Computed values

* amorphous InGaZnO4 of low density (4.75 g/cm³), 96 O atoms, defect-free, quenched sample 8: HSE06 on r2SCAN geometries (remark: such values missed their lab check; a learned potential made the glass) mean abs(C_Q) of O-17 over all sites 4.62 MHz, mean absolute ¹⁷O quadrupolar coupling constant C_Q over the 74 sites coordinated by 3 metal atoms 5.09 MHz, mean absolute ¹⁷O quadrupolar coupling constant C_Q over the 22 sites coordinated by 4 metal atoms 3.05 MHz
* amorphous In-Ga-Zn oxide (In:Ga:Zn = 5:1:6), 90 O atoms, defect-free, quenched sample 4: LAK on r2SCAN geometries (remark: such values missed their lab check; a learned potential made the glass) mean abs(C_Q) of O-17 over all sites 2.86 MHz, mean absolute ¹⁷O quadrupolar coupling constant C_Q over the 23 sites coordinated by 3 metal atoms 4.14 MHz, mean absolute ¹⁷O quadrupolar coupling constant C_Q over the 65 sites coordinated by 4 metal atoms 2.45 MHz
* amorphous oxide with a metal composition of In:Ga:Zn = 2:1:1, 99 O atoms, defect-free, melt-quenched sample 6: HSE06 on r2SCAN geometries (remark: such values missed their lab check; a learned potential made the glass) mean abs(C_Q) of O-17 over all sites 3.59 MHz, mean absolute ¹⁷O quadrupolar coupling constant C_Q over the 44 sites coordinated by 3 metal atoms 4.71 MHz, mean absolute ¹⁷O quadrupolar coupling constant C_Q over the 55 sites coordinated by 4 metal atoms 2.70 MHz
* amorphous oxide with a metal composition of In:Ga:Zn = 2:2:1, 98 O atoms, defect-free, melt-quenched sample 4: LAK on r2SCAN geometries (remark: such values missed their lab check; a learned potential made the glass) mean abs(C_Q) of O-17 over all sites 3.77 MHz, mean absolute ¹⁷O quadrupolar coupling constant C_Q over the 61 sites coordinated by 3 metal atoms 4.44 MHz, mean absolute ¹⁷O quadrupolar coupling constant C_Q over the 37 sites coordinated by 4 metal atoms 2.67 MHz
* amorphous oxide with a metal composition of In:Ga:Zn = 4:2:3, 96 O atoms, defect-free, melt-quenched sample 4: DFT (r2SCAN) (remark: such values missed their lab check; a learned potential made the glass) mean abs(C_Q) of O-17 over all sites 3.32 MHz, mean absolute ¹⁷O quadrupolar coupling constant C_Q over the 35 sites coordinated by 3 metal atoms 4.67 MHz, mean absolute ¹⁷O quadrupolar coupling constant C_Q over the 59 sites coordinated by 4 metal atoms 2.47 MHz
* amorphous oxide with a metal composition of In:Ga:Zn = 3:1:2, 96 O atoms, defect-free, melt-quenched sample 6: LAK on r2SCAN geometries (remark: such values missed their lab check; a learned potential made the glass) mean abs(C_Q) of O-17 over all sites 2.78 MHz, mean absolute ¹⁷O quadrupolar coupling constant C_Q over the 27 sites coordinated by 3 metal atoms 4.09 MHz, mean absolute ¹⁷O quadrupolar coupling constant C_Q over the 67 sites coordinated by 4 metal atoms 2.27 MHz
* non-crystalline In-Zn oxide of metal composition In:Zn = 1:1, free of defects: DFT (r2SCAN) (remark: such values missed their lab check; a learned potential made the glass) mean ¹⁷O QCC magnitude (C_Q, average of 4 quenched configurations) 2.58 MHz, lower end of the range of mean ¹⁷O C_Q magnitudes across 4 quenched samples 2.51 MHz, site-averaged absolute NQCC (C_Q) of O-17, maximum among 4 quenched structures 2.67 MHz, scatter (1σ) of the mean size of the quadrupole coupling C_Q of ¹⁷O (over 4 quenched samples) 0.07 MHz, mean size of the quadrupole coupling C_Q of ⁶⁷Zn (mean over 4 quenched samples) 20.8 MHz, mean size of the quadrupole coupling C_Q of ⁶⁷Zn (lowest of 4 quenched samples) 18.9 MHz
* amorphous form of Ga2O3, 108 O atoms, defect-free, melt-quenched sample 2: r2SCAN with semicore states (remark: such values missed their lab check; a learned potential made the glass) mean abs(C_Q) of O-17 over all sites 5.00 MHz, mean absolute ¹⁷O quadrupolar coupling constant C_Q over the 3 sites coordinated by 2 metal atoms 5.42 MHz, mean absolute ¹⁷O quadrupolar coupling constant C_Q over the 93 sites coordinated by 3 metal atoms 5.31 MHz, mean absolute ¹⁷O quadrupolar coupling constant C_Q over the 12 sites coordinated by 4 metal atoms 2.53 MHz
* non-crystalline Ga-Zn oxide of metal composition Ga:Zn = 1:1, 90 O atoms, defect-free, melt-quenched sample 2: r2SCAN with semicore states (remark: such values missed their lab check; a learned potential made the glass) mean abs(C_Q) of O-17 over all sites 4.24 MHz, mean absolute ¹⁷O quadrupolar coupling constant C_Q over the 59 sites coordinated by 3 metal atoms 4.94 MHz, mean absolute ¹⁷O quadrupolar coupling constant C_Q over the 31 sites coordinated by 4 metal atoms 2.91 MHz
* amorphous oxide with a metal composition of In:Ga:Zn = 1:1:4, 84 O atoms, defect-free, melt-quenched sample 1: DFT (r2SCAN) (remark: such values missed their lab check; a learned potential made the glass) mean abs(C_Q) of O-17 over all sites 3.11 MHz, mean absolute ¹⁷O quadrupolar coupling constant C_Q over the 26 sites coordinated by 3 metal atoms 4.52 MHz, mean absolute ¹⁷O quadrupolar coupling constant C_Q over the 58 sites coordinated by 4 metal atoms 2.47 MHz
* amorphous oxide with a metal composition of In:Ga:Zn = 1:2:1, free of defects: DFT (r2SCAN) (remark: such values missed their lab check; a learned potential made the glass) mean ¹⁷O QCC magnitude (C_Q, average of 4 quenched configurations) 4.14 MHz, lower end of the range of mean ¹⁷O C_Q magnitudes across 4 quenched samples 3.98 MHz, site-averaged absolute NQCC (C_Q) of O-17, maximum among 4 quenched structures 4.34 MHz, scatter (1σ) of the mean size of the quadrupole coupling C_Q of ¹⁷O (over 4 quenched samples) 0.16 MHz, mean size of the quadrupole coupling C_Q of ⁶⁷Zn (mean over 4 quenched samples) 23.3 MHz, mean size of the quadrupole coupling C_Q of ⁶⁷Zn (lowest of 4 quenched samples) 21.6 MHz